Zn3STe2 (P3m1) by PET-OMAD-S (machine-learned potential) -> bulk modulus B0 54 GPa
ordered AlP₀.₈Sb₀.₂ (R3m) by PET-OMat-S (machine-learned potential) -> bulk modulus B0 72 GPa
Se (selenium) (Pm3̄m) by LDA -> bulk modulus B0 87 GPa; vs experiment: Se (phase not stated): bulk modulus = 9.1 GPa (measurement temperature between 1 and 300 K)
LiHfPd₂ (Fm3̄m) by r²SCAN -> bulk modulus B0 128 GPa
Cr3Fe (Pm-3n) by PET-OMat-S (machine-learned potential) -> bulk modulus B0 224 GPa
MnFeGe₂ (P4/mmm), cell parameters taken from MnFeSi₂ by PET-OMat-S (machine-learned potential) -> bulk modulus B0 318 GPa
Li₃NbO₄ (lithium orthoniobate) (I4̄2m) by GGA-PBEsol -> bulk modulus B0 63 GPa
LiOsCl₆ (R3̄) by SevenNet-0 (machine-learned potential) -> bulk modulus B0 18 GPa
K₂Au (P6/mmm) by PET-OMAD-S (machine-learned potential) -> bulk modulus B0 12 GPa
Co₆Ga₅Al (Cmmm) by GGA-PBEsol -> bulk modulus B0 200 GPa
Ga3Al3P4As2 (P3m1) by PBEsol+SOC -> bulk modulus B0 80 GPa
Ca2PdGa3Al4 (P-4m2) by r²SCAN -> bulk modulus B0 72 GPa
Nb₂Mo₃Ru₃ (Cmmm) by PET-OMat-S (machine-learned potential) -> bulk modulus B0 238 GPa
Ti₆IrBi (Pm3̄) by PET-OMat-S (machine-learned potential) -> bulk modulus B0 134 GPa
Pd₂BiSbAs₂ (P2₁) by PET-OMat-S (machine-learned potential) -> bulk modulus B0 90 GPa
RbTlHg₂Sb₂ (P3̄m1), cell parameters taken from CsTlHg₂Sb₂ by MACE-MPA-0+D3(BJ) (machine-learned potential) -> bulk modulus B0 22 GPa